compound & symmetry & theory & ΔE$_{f}$ [eV/atom] \\
\hline
TaMoPtNi & Pmmm & SCAN & -0.43 \\
YIn$_{2}$AlN$_{4}$ & Pmm2 & PET-OMAD-S (machine-learned potential) & -0.72 \\